According to r²SCAN ΔSCF on r²SCAN+rVV10 geometries, a surface Ir atom (bonded to 9 Ir, and to Cl of the adsorbate; 1.2 Å below the adsorbate-free surface's top heavy atom) beside intact adsorbed SiCl4 on Ir(111), with a quarter layer of O in fcc hollows (2×2) (coverage 0.98 per nm²) (remark: its lab check passed, but had no case like this; at best metastable, as a reacted form is lower) has an Ir 4f7/2 BE (vs. E<sub>F</sub>, one-point calibration to experiment) of 60.21 eV, a XPS chemical shift of Ir 4f7/2 from the substrate component of -0.60 eV, a ΔBE_initial(Ir 4f7/2) vs. substrate peak of -0.58 eV and a screening component of the substrate-referenced iridium 4f7/2 binding-energy shift of -0.02 eV.